Calculated properties

Q: What does a collision-limit estimate on r2SCAN-D4//PBE0-D3(BJ) with Lindemann falloff give for the gas-phase reaction SiBr2Cl2 → SiBrCl2 + Br (remark: not checked against measurements)?
A: The log k upper limit (base 10, k in s⁻¹) at 300 °C and 100 Pa N₂ is -16.8.

Task: estimate the r2SCAN ΔSCF on r2SCAN+rVV10 geometries result for a Sn atom (in C4H12N2Sn, which has no bond to the surface; bonded to 2 N) of reacted Sn(NMe2)4 (split into C4H12N2Sn (with no bond to the surface), C2H6N (on Si) and C3H9N (with CH3 from the slab, with no bond to the surface)) on SiO₂(101) (α-cristobalite, OSiMe3: 2.4 nm⁻², OH: 2.4 nm⁻²) (at a coverage of 0.61/nm²) (remark: not checked against measurements; one of several forms of this termination; other products may be lower).
Answer: core-level Sn 3d5/2 binding-energy shift (relative to Sn bonded to 4 N in gaseous Sn(NMe2)4) -1.48 eV, initial-state part of the Sn 3d5/2 shift (relative to Sn bonded to 4 N in gaseous Sn(NMe2)4) -0.87 eV and final-state (screening) part of the Sn 3d5/2 shift (relative to Sn bonded to 4 N in gaseous Sn(NMe2)4) -0.61 eV

Task: estimate the LDA on r2SCAN geometries result for the (110) APB with an in-plane rigid-body translation in indium phosphide (InP) (F4̄3m, No. 216) (with an in-plane translation away from the ideal structure) (remark: not checked against measurements).
Answer: fault energy per unit area 603 mJ/m²

Task: estimate the PBEsol on r2SCAN geometries result for Si dissolved in tantalum nitride (TaN) (P6̄m2, No. 187) (chemical potentials bounded by the elemental phases or spontaneous vacancy formation, competing compounds not considered) (remark: the same calculation in r2SCAN missed its lab check; may not be converged with the cell's size; this route is in doubt).
Answer: equilibrium E_a for N-vacancy-assisted diffusion from the ground-state site, Ta-rich 6.03 eV and N-rich equilibrium activation enthalpy of diffusion via V_N, with its most stable site as the zero of energy 13.67 eV

Task: estimate the r2SCAN+rVV10 result for a substrate-free GeO₂ film (tetragonal rutile, P42/mnm) with (110) orientation and 3 layers of cations (without adsorbed species) (remark: not checked against measurements).
Answer: average Bader charge on the cations of cation plane 1, counting inwards from the surface (mean of the two sides) 2.51 e and average Bader charge on the cations of cation plane 2, counting inwards from the surface (mean of the two sides) 2.59 e

Q: What does ωB97M-V/SMD//B3LYP-D4 give for aqueous Si–O scission in a Si(OH)₂F-OSi(OH)₃ cluster used to model SiO₂ (H2O as the attacking species, ethylenediamine as the promoter) (with 3 extra explicit water molecules and 1 M etchant, via an associative route) (remark: this method missed its lab check)?
A: The largest free energy barrier at 25 °C measured from the reactants or any preceding minimum is 37.4 kJ/mol, the log₁₀(k_TST/s⁻¹) per bond (25 °C, [etchant] = 1 M) is 6.2 and the Eyring log(k_2/M⁻¹ s⁻¹) per bond at 25 °C and infinite dilution is 9.1.

Task: estimate the r2SCAN on r2SCAN+rVV10 geometries result for a Si atom (bonded to 3 H and N; Si-N 1.78 Å) of intact adsorbed trisilylamine on bare amorphous InGaZnO4 (coverage 0.86 per nm²) (remark: one small patch, and a learned potential made the glass; at best metastable, as a reacted form is lower).
Answer: atoms-in-molecules (AIM) charge on Si in the ground state 2.70 e, QTAIM charge of Si in the presence of the core hole, including the hole's charge 1.98 e and screening electrons gained by the adsorbate with the core hole (Bader count, which overstates charge transfer) 0.18

Task: estimate the B2GP-PLYP-D3(BJ)//ωB97X-D3(BJ) result for the gas-phase dissociative electron attachment e⁻ + NbCl4(NHMe) → NbCl4⁻ + NHMe (remark: not checked against measurements).
Answer: thermodynamic threshold energy at 0 K 0.31 eV

Q: What does collision-limit rate theory on r2SCAN-D4//ωB97X-D3(BJ) give for the homogeneous gas reaction in which Ti(CH₃)Cl₃ and BH₃ swap ligands to yield TiH(CH₃)Cl₂ and BH₂Cl (remark: not checked against measurements; no saddle was found, and the real rate may be far lower; the pair may be trapped as a complex)?
A: The common logarithm of an upper bound on the second-order rate coefficient in cm³ molecule⁻¹ s⁻¹ at 100 °C in the infinite-pressure limit is -21.7, the common logarithm of an upper bound on the second-order rate coefficient in cm³ molecule⁻¹ s⁻¹ at 200 °C in the infinite-pressure limit is -18.7, the common logarithm of an upper bound on the second-order rate coefficient in cm³ molecule⁻¹ s⁻¹ at 300 °C in the infinite-pressure limit is -16.8 and the common logarithm of an upper bound on the second-order rate coefficient in cm³ molecule⁻¹ s⁻¹ at 400 °C in the infinite-pressure limit is -15.4.

Task: estimate the transition-state theory on r2SCAN+rVV10 result for HfI4 adsorbed on a full inhibitor layer of acetylacetone (enol) (bound by Hacac + NH2* → C5H7O2* + NH3; 3.4 per nm²) on amorphous Si3N4 with 4.3 NH2 and 4.3 NH per nm² (1.16 nm² cell, gas at 10 Pa) (remark: not checked against measurements; one patch of a glass that a learned potential made; the slab has a lower form; with estimated vibrations).
Answer: base-10 logarithm of the equilibrium fractional coverage of the intact adsorbate at 250 °C, without reactions -1.7

Q: What does rev-vdW-DF2 with HSE06 band edges give for the point defect Hᵢ in tantalum(V) nitride (Ta₃N₅) (Cmcm, No. 63) (chemical potentials referenced to the elemental phases) (remark: a lower state may be missing; not checked against measurements)?
A: The formation energy for E_F in the middle of the band gap is -0.30 eV and the favoured charge state with the Fermi energy at the middle of the band gap is 1 e.

Task: estimate the HSE06 on r2SCAN+rVV10 geometries result for the antipolar Pbca phase of HfO₂ with Ba substituted on 3.12% of the cation sites and 1.56% of the O sites vacant for charge compensation (unstressed, disorder represented by a single Hf₃₁BaO₆₃ quasirandom cell) (remark: not checked against measurements).
Answer: highest occupied level relative to that of the polar Pca2_1 phase, aligned at the anions -0.09 eV and CBO with respect to the polar Pca21 phase, aligned at the anions 0.17 eV

Task: estimate the rev-vdW-DF2 result for the sublimation Ga2(C2H4S2)2(Me)2(s) → Ga2(C2H4S2)2(Me)2(g) (C2H4S2 has SMILES [S-]CC[S-]) (molecular crystal in the P1̄ structure, primitive cell of 1 formula unit) (remark: this method missed its lab check on differences between like compounds; probably too high, as the crystal has no thermal expansion or disorder; a free molecule has an imaginary mode).
Answer: sublimation entropy ΔS_sub at 298 K and 1 bar 230 J/(mol K)

Task: estimate the PBE0-D3(BJ)//ωB97X-D3(BJ) result for the gas-phase dissociative electron attachment e⁻ + Ti(MeCp)I3 → Ti(MeCp)I2 + I⁻ (remark: not checked against measurements).
Answer: thermodynamic threshold energy at 0 K -0.70 eV

Task: estimate the PBE0-D3(BJ) result for the gas-phase reaction Al(dmap)(CH3)2 → Al(CH3N(CH3)CH2CH(CH2)O)(CH3) + CH4 (dmap: 1-dimethylamino-2-propoxide).
Answer: imaginary-mode wavenumber at the first-order saddle point, sign dropped 1427 cm-1, C–H distance in the transition state, breaking bond 1.551 Å, Al–C distance in the transition state, breaking bond 2.276 Å and carbon-hydrogen distance in the activated complex (bond being formed) 1.394 Å

Q: What does ωB97M-V//ωB97X-D3(BJ) give for the gas-phase dissociative electron attachment e⁻ + InH2(OMe) → InH(OMe) + H⁻ (remark: not checked against measurements)?
A: The thermodynamic threshold energy at 0 K is 2.22 eV.

Q: What does HSE give for an O vacancy holding one H (charge 0; as H on metal; the missing O was bonded to 4 Zn; nearest metals Zn at 1.7 Å, Zn at 1.8 Å, Zn at 2.3 Å, Zn at 3.2 Å and Zn at 3.4 Å) in a-InZnO (In:Zn = 1:2) (remark: not checked against measurements; a learned potential made the glass)?
A: The energy relative to the average of the two neighboring charge states (positive if this form is never stable) is 1.41 eV.

Q: What does LAK on r2SCAN geometries give for SnO₂:Ta (P42/mnm, 3.12% of Sn sites, [Ta] = 8.6×10²⁰ cm⁻³) (periodic neutral impurities, r2SCAN lattice of the undoped host, spin-orbit coupling neglected) (remark: the same calculation in HSE06 missed its lab check)?
A: The calculated shift in band-gap energy when the undoped host is given as many electrons, balanced by a uniform positive background charge is -0.001 eV, the blue shift of the absorption edge of the undoped host at the same electron concentration in jellium is 1.239 eV, the optical effective mass for the same electron doping modelled by a uniform neutralising background instead of dopants is 0.381 m0 and the Drude plasma frequency of the pristine host with the same electron concentration and a uniform compensating background is 1.77 eV.

Task: estimate the harmonic transition-state theory on r2SCAN+rVV10//rev-vdW-DF2 result for WO* → W* + O* on Si-terminated tetragonal WSi₂(112) (remark: the same calculation in rev-vdW-DF2 missed its lab check on barriers; the surface itself rearranges; the saddle has no imaginary mode on a rigid slab; a much lower path may exist).
Answer: log10 of the reverse rate coefficient in s⁻¹ per surface site at 300 °C, for unit coverages of the reacting species 5.2

Task: estimate the rev-vdW-DF2//r2SCAN+rVV10 result for Ge(NMe2)4 adsorbed on hydroxylated α-Al2O3(0001), with 15.3 bridging OH per nm² (not dissociated, surface concentration 0.73E14 cm-2) (remark: not checked against measurements).
Answer: adsorption energy, negative when adsorption is favourable -0.87 eV

Task: estimate the r²SCAN result for bulk ZnO (P63mc) in which molybdenum occupies 6.25% of the zinc positions (impurity density 2.6×10²¹ cm⁻³) (periodic neutral impurities, r2SCAN lattice of the undoped host, spin-orbit coupling neglected) (remark: not checked against measurements).
Answer: Fermi energy measured from the bottom of the conduction band for rigid filling of the undoped host bands with as many electrons 1.769 eV and Fermi-level DOS of the undoped crystal in the rigid-band approximation (RBA) at the same electron density n 3.3e+21 per eV per cm³

Q: What does rev-vdW-DF2//r2SCAN+rVV10 give for the reaction [C2H5O]* + Hf(NEtMe)4 → NEtMe* + [C2H5O]Hf(NEtMe)3 (Hf(NEtMe)4 = tetrakis(ethylmethylamido)hafnium) at a full inhibitor layer of ethanol (bound by EtOH → C2H5O* + ½ H2; 5.7 per nm²) on clean Ru(0001) (1.57 nm² surface unit cell) (remark: not checked against measurements)?
A: The reaction energy to the adsorbed products, relative to the separated reactants is -0.55 eV.

Task: estimate the LAK on r2SCAN geometries result for a Ga atom (bonded to 4 O; to 5 O without the defect; 2.25 Å from the defect) at an O vacancy (charge 0; the missing O was bonded to 3 Ga; nearest metals Ga at 1.5 Å, Ga at 1.6 Å, Ga at 2.2 Å, Ga at 3.4 Å and Ga at 3.5 Å) in non-crystalline Ga₂O₃ (remark: such values missed their lab check; a learned potential made the glass; the sign means little, as η is near 1).
Answer: ⁷¹Ga quadrupole coupling C_Q (eQV_zz/h) 19.7 MHz

Task: estimate the PBEsol ΔSCF on r2SCAN+rVV10 geometries result for a Cl atom (in ClSi; bonded to Si) of reacted Si2Cl6 (split into Cl3Si2 (on Ru) and 3 × Cl (on Al and Ru)) on bare RuAl(110) surface (at a coverage of 1.00/nm²) (remark: its lab check passed, but had no case like this; other products may be lower).
Answer: BE(Cl 2p3/2) relative to the Fermi edge with single-line experimental calibration 199.42 eV